| formula | space group | system | functional | remark | electron effective mass [m_0] |
|---|---|---|---|---|---|
| Ca$_2$SeH$_2$ | #139 | - | HSE06 | doubtful | 0.43 |
| Sc$_3$H$_2$FBr$_3$I$_3$ | #8 | - | vdW-DF-cx | - | 1.75 |
| Mg$_7$Se$_6$Te | #160 | - | LDA | - | 0.17 |
| K$_3$Rb$_3$Te$_2$SSe$_3$ | #146 | - | r²SCAN | - | 0.37 |
| CsGeTlCl$_6$ | #149 | - | r²SCAN+SOC | - | 1.70 |
| ZnRbAs | #194 | - | r²SCAN | - | 0.08 |
| AlGa$_2$YAs$_4$ | #121 | - | r²SCAN+SOC | - | 0.13 |
| HfAg$_2$Cl$_6$ | #148 | - | PBEsol | - | 1.26 |
| Au2GeSSe2 | Cmc21 | - | r²SCAN | - | 0.59 |
| Mg5STe4 | I-4m2 | - | LAK | - | 0.27 |
| NbY$_3$O$_7$ | #63 | - | HSE06 | doubtful | 1.66 |
| SrMg2Se3 | Immm | - | SG4 | - | 0.15 |
| CoSrO$_6$I | #149 | - | PBEsol+U | - | 0.76 |
| AuLaOSe | #129 | - | PBEsol | - | 0.15 |
| Zr$_2$SnS$_3$Se$_3$ | #156 | - | r²SCAN+D3(BJ) | - | 0.48 |
| Ga$_3$BP$_4$ | #160 | - | PBEsol | - | 0.25 |
| AuRb$_3$Cl$_2$ | #139 | - | MS1 | - | 0.52 |
| Be$_2$Na$_2$SbAs | #187 | superlattice with 1/1 periodicity | LDA | - | 0.44 |
| TiSiC$_2$ | #160 | - | PBEsol | doubtful | 0.77 |
| PdNa$_2$ClBr$_3$ | #38 | - | PBEsol | - | 0.61 |
| VTlF3 | Pm-3m | - | mTASK | - | 0.51 |
| AgNaF$_2$ | #194 | - | HSE06 | - | 0.58 |
| PbHgCs$_2$Cl$_6$ | #225 | - | r²SCAN | - | 0.29 |
| ZrBaN$_2$ | #122 | - | r²SCAN+rVV10 | doubtful | 0.87 |
| GaHgCdAgTe$_4$ | #82 | - | mTASK | - | 0.08 |
| BaSrCdB2O6 | Cm | - | LDA | - | 0.46 |
| GeSiS2Se2 | C2 | - | r²SCAN | - | 0.75 |
| CdZnGeSe4 | I-4 | - | TASK | - | 0.24 |
| CaMg2Sb2 | P-3m1 | +1% biaxial strain in the (0001) plane | PBEsol | - | 0.29 |
| Ga$_4$Se$_2$Te$_3$S | #1 | - | r²SCAN | - | 0.21 |
| Tl$_2$Na$_2$Se$_5$S | #8 | - | PBEsol | - | 0.27 |
| BaCaSnO4 | Cmcm | - | PBEsol | - | 0.37 |